First-principles data

## B2 Rh5 Sc2 W1 [P4/mbm, #127]
DFT (r2SCAN) results
mean Bader charge on scandium atoms: 1.66 e
mean Bader charge on tungsten atoms: 0.69 e
mean Bader charge on rhodium atoms: -0.75 e
mean Bader charge on boron atoms: -0.14 e

## Ca3 Ga4 Sc1 [P4/mmm, #123]
DFT (r2SCAN) results
Im ε_inter at ħω = 0.5 eV: 68
Im ε_inter at ħω = 0.75 eV: 30
Im ε_inter at ħω = 1 eV: 26
Im ε_inter at ħω = 1.25 eV: 20
Im ε_inter at ħω = 1.5 eV: 19
Im ε_inter at ħω = 2 eV: 17

## F6 O1 Zn4 [P42/nmc, #137]
DFT (r2SCAN) results
electron eff. mass (ab plane): 0.40 mₑ
effective electron mass in the c direction: 0.42 mₑ

## Mg1 Ni1 Sr1 [Immm, #71]
DFT (r2SCAN) results
small-sphere absorption in water over the 400–700 nm range: 26 μm²/μm³
small-sphere absorption in water over the 700–1350 nm range: 5.8 μm²/μm³

## RhPt2Zn [P4/mmm]
DFT (r2SCAN) results
Im ε_inter at ħω = 3 eV: 15
Im ε_inter at ħω = 5 eV: 5.6

## Ir5 Ta1 Zr6 [Cmmm, #65]
DFT (r2SCAN) results
mean Bader charge on zirconium atoms: 1.58 e
mean Bader charge on tantalum atoms: -0.46 e
mean Bader charge on iridium atoms: -1.80 e

## Nb1 S4 Se2 W2 [R3m, #160]
r²SCAN+rVV10 results
Pugh's ratio B/G: 1.58
longitudinal acoustic velocity: 3.80 km/s
shear sound velocity: 2.23 km/s
average sound speed v_avg: 2.47 km/s
θD: 274 K
amorphous limit of the lattice thermal conductivity: 0.64 W/(m·K)

## Ba1 O4 Yb2 [Pnma, #62]
hybrid DFT (HSE06) results
theoretical Eg (direct): 4.56 eV

## In1 Mg3 Zn2 [Cmmm, #65]
DFT (r2SCAN) results
density of states at the Fermi level: 0.34 per eV per atom

## brownmillerite Sr2Mn2O5 [Ima2, #46]
r²SCAN+U results
number of 3d electrons per manganese atom in filled states: 5.0
occupied Mn 3d band centre relative to the VBM: -3.72 eV
number of 2p electrons per oxygen atom in filled states: 5.2
occupied O 2p band centre relative to the VBM: -2.95 eV

## As1 Cu2 Te4 [P-42m, #111]
r²SCAN+rVV10 results
elastic tensor component C11: 58.1 GPa
elastic tensor component C12: 33.0 GPa
elastic tensor component C13: 38.2 GPa
elastic tensor component C33: 52.3 GPa
elastic tensor component C44: 20.0 GPa
elastic tensor component C66: 17.4 GPa

## V3W3B4 [Amm2]
DFT (r2SCAN) results
average Bader volume of V: 9.2 Å3
average Bader volume of W: 13.7 Å3
average Bader volume of B: 9.3 Å3

## Y4RhCu3 [Pmm2]
DFT (r2SCAN) results
Y 4d partial density of states at the Fermi level per eV per Y atom: 0.83
Rh 4d partial density of states at the Fermi level per eV per Rh atom: 0.20
Cu 3d partial density of states at the Fermi level per eV per Cu atom: 0.069

## Li2 O3 U1 [Cmmm, #65]
r²SCAN+U results
effective electron mass in the c direction: 3.1 mₑ
electron effective mass me* along the a direction: 6.7 mₑ
electron effective mass along [010]: 8.2 mₑ

## Cl8 H2 Pt1 Tl1 [C2/m, #12]
r²SCAN+rVV10 results
mean Bader charge on thallium atoms: 1.02 e
mean Bader charge on platinum atoms: 1.09 e
mean Bader charge on hydrogen atoms: 0.40 e
mean Bader charge on chlorine atoms: -0.36 e

## Al3 Rh1 Ru2 [P4/mmm, #123]
DFT (r2SCAN) results
volume: 13.2 Å³ per atom